crystal & symmetry & system & theory & remark & result \\
\hline
cubic aluminum & Fm$\bar{3}$m, No. 225 & hydrogen atoms inserted at random interstitial positions, 5.8 defects per 100 lattice sites & LDA on PBEsol geometries & - & density of states at the Fermi level 0.39 states/(eV atom) \\
PtSi & Pnma & randomly placed interstitial O atoms, 3.0 per 100 lattice sites & GGA-PBEsol & the perfect host distorts too; many defects may have changed form on relaxing & density of states at the Fermi level 0.23 states/(eV atom) \\
tetragonal Al$_{4}$Ca & I4/mmm, No. 139 & site-exchange disorder, degree of long-range order η = 0.00, 1 for perfect order, 0 for a random alloy & r²SCAN on PBEsol geometries & the lattice partly rebuilt itself on relaxing; a cell changed shape, which a film might not allow & density of states at the Fermi level 0.40 states/(eV atom); energy above the perfect crystal 0.138 eV/atom \\
tetragonal tantalum trialuminide & I4/mmm, No. 139 & random substitution of tantalum by aluminum, 6.2 point defects per 100 sites of the D0₂₂ lattice, corresponding to 25% of the tantalum sites & GGA-PBEsol & - & density of states at the Fermi level 0.30 states/(eV atom) \\
tetragonal molybdenum disilicide & I4/mmm, No. 139 & oxygen atoms inserted at random interstitial positions, 3.2 defects per 100 lattice sites & LDA on PBEsol geometries & - & density of states at the Fermi level 0.090 states/(eV atom) \\
HfSi2 & Cmcm & randomly placed Hf vacancies, 5.9 per 100 lattice sites, or 18% of the Hf sites & GGA-PBEsol & - & density of states at the Fermi level 0.27 states/(eV atom) \\
TiN (amorphous) & - & formed by rapid cooling of the melt & r²SCAN on PBEsol geometries & one sample is partly crystalline; a learned potential made the glass & density of states at the Fermi level 0.42 states/(eV atom); energy above the Fm-3m crystal 0.426 eV/atom \\
tetragonal copper dialuminide & I4/mcm, No. 140 & unsupported 3.11-nm-thick nanosheet with (110) faces, made, 29-atomic-layer slab with two Al-terminated surfaces, each cleaved 1.35 Å above the underlying Al layer & PBEsol on rescaled r²SCAN geometries & - & density of states at the Fermi level 0.360 states/(eV atom) \\
cubic gold & Fm$\bar{3}$m, No. 225 & unsupported 0.48-nm-thick nanosheet with (111) faces, made, 2-atomic-layer-thick film & r²SCAN & - & density of states at the Fermi level 0.297 states/(eV atom) \\
orthorhombic titanium disilicide & Fddd, No. 70 & unsupported 1.85-nm-thick nanosheet with (010) faces, made, a < b < c, 27 atomic layers thick, both surfaces Si-terminated, cut 0.72 Å above the next Ti plane & r²SCAN & - & density of states at the Fermi level 0.417 states/(eV atom) \\
cubic silver & Fm$\bar{3}$m, No. 225 & unsupported 0.95-nm-thick nanosheet with (111) faces, made, 4-atomic-layer-thick film & RPBE on rescaled r²SCAN geometries & - & density of states at the Fermi level 0.302 states/(eV atom) \\
amorphous IrAl & - & melt-quenched & GGA-PBEsol & a learned potential made the glass & density of states at the Fermi level 0.44 states/(eV atom); energy above the Pm-3m crystal 0.396 eV/atom \\
cubic rhodium & Fm$\bar{3}$m, No. 225 & isolated [110] wire in vacuum, 0.63 nm in diameter,, 6-atom repeat unit & r²SCAN & magnetic here, unlike the bulk, perhaps spuriously; functionals differ widely on its moments; a lower magnetic state may have been missed & density of states at the Fermi level 0.785 states/(eV atom) \\
cubic rhodium aluminide & Pm$\bar{3}$m, No. 221 & unsupported 0.74-nm-thick nanosheet with (100) faces, made, 5 atomic planes thick, aluminum outermost on each side & PBEsol on rescaled r²SCAN geometries & functionals differ widely on its moments & density of states at the Fermi level 0.804 states/(eV atom) \\
cubic nickel monoaluminide & Pm$\bar{3}$m, No. 221 & unsupported 1.21-nm-thick nanosheet with (110) faces, made, 6 layers of atoms, upper face decorated with ordered hydrogen adatoms at an areal density of 8.6 nm⁻² & PBEsol on rescaled r²SCAN geometries & - & density of states at the Fermi level (per atom of the conductor) 0.423 states/(eV atom) \\
W$_{45}$B$_{30}$N$_{25}$ (amorphous) & - & formed by rapid cooling of the melt & r²SCAN on PBEsol geometries & some light atoms bonded to each other; a learned potential made the glass & density of states at the Fermi level 0.31 states/(eV atom) \\
cubic iridium & Fm$\bar{3}$m, No. 225 & carbon atoms inserted at random interstitial positions, 2.9 defects per 100 lattice sites & r²SCAN on PBEsol geometries & - & density of states at the Fermi level 0.86 states/(eV atom) \\
amorphous Ru54Ta36N10 & - & melt-quenched & r²SCAN on PBEsol geometries & a learned potential made the glass & density of states at the Fermi level 0.68 states/(eV atom) \\
amorphous Cu65Si35 & - & melt-quenched & GGA-PBEsol & a learned potential made the glass & density of states at the Fermi level 0.27 states/(eV atom) \\
cubic ruthenium aluminide & Pm$\bar{3}$m, No. 221 & isolated [111] wire in vacuum, 0.81 nm in diameter,, 20 atoms/cell, cell formula Al$_{10}$Ru$_{10}$ & PBEsol + non-self-consistent spin-orbit coupling on rescaled r²SCAN geometries & functionals differ widely on its moments & density of states at the Fermi level 1.03 states/(eV atom) \\
amorphous Ir80O20 & - & melt-quenched & r²SCAN on PBEsol geometries & its elements have begun to separate, so it may depend on the cell's size; a learned potential made the glass & density of states at the Fermi level 0.89 states/(eV atom) \\
hexagonal osmium & P6$_{3}$/mmc, No. 194 & unsupported 0.71-nm-thick nanosheet with (10$\bar{1}$0) faces, made, atomic layers: 6, termination: Os (both surfaces), as-cut outer layer spacing: 0.79 Å & PBEsol + non-self-consistent spin-orbit coupling on rescaled r²SCAN geometries & functionals differ widely on its moments & density of states at the Fermi level 1.33 states/(eV atom) \\
Al3Sc & Pm-3m & free-standing 1.02 nm thick (100) film, 5 atomic layers, both faces Al-terminated & r²SCAN & - & density of states at the Fermi level 0.321 states/(eV atom) \\
Mo$_{80}$P$_{20}$ (amorphous) & - & formed by rapid cooling of the melt & LDA on PBEsol geometries & a learned potential made the glass & density of states at the Fermi level 0.75 states/(eV atom) \\